First-principles data

HfO₄Zr (space group P1̄), Ag interstitial defect (Agᵢ), ordered alloy | r²SCAN with HSE06 band edges (remark: a lower state may be missing; the carriers may be the host's own) | zero-phonon line for electron capture in charge state +2 3.75 eV | structural relaxation energy after a defect of charge +2 captures an electron 1.30 eV | mean energy of the phonons coupled to electron capture by a center of charge +2 55 meV | classical nonradiative multiphonon (NMP) barrier for electron capture in charge state +2 1.15 eV | photoluminescence linewidth at 300 K for recombination of a conduction-band electron with the defect in charge state +2 0.71 eV
MgZnO2 (space group Pmc21), interstitial Cu, an ordered alloy | r²SCAN with HSE06 band edges (remark: a lower state may be missing; an unsure finite-size correction) | zero-phonon line for electron capture in charge state +2 2.99 eV | structural relaxation energy after a defect of charge +2 captures an electron 1.50 eV | photoluminescence linewidth at 300 K for recombination of a conduction-band electron with the defect in charge state +2 0.73 eV
CdMg₃Te₄ (space group P4̄3m), Mo replacing Mg (MoMg), ordered alloy | HSE06 hybrid DFT | zero-phonon line for electron capture in charge state +1 1.53 eV | structural relaxation energy after a defect of charge +1 captures an electron 0.37 eV | mean energy of the phonons coupled to electron capture by a center of charge +1 20 meV | Huang–Rhys factor (lower bound) for electron capture in the +1 charge state 18.8 | classical nonradiative multiphonon (NMP) barrier for electron capture in charge state +1 0.91 eV | emission maximum assuming radiative electron capture by a center of charge +1 1.16 eV
Ge₄S₃Se (space group P1̄), Rh replacing Ge (RhGe), at the 2i position of the ordered alloy, a site surrounded by 2 S and 1 Se atoms at 2.48 Å on average | HSE06 hybrid DFT (remark: a lower state may be missing) | 0–0 transition energy for hole capture starting from charge state -1 0.82 eV | Franck–Condon relaxation energy on hole trapping by the -1 charge state 0.42 eV | mean phonon energy ħω for hole capture at q = -1 18 meV | lower bound to the Huang-Rhys S factor for hole capture at a centre in charge state -1 23.2 | classical hole capture barrier (q = -1) 0.10 eV | luminescence peak if a centre of charge -1 captures a hole radiatively 0.40 eV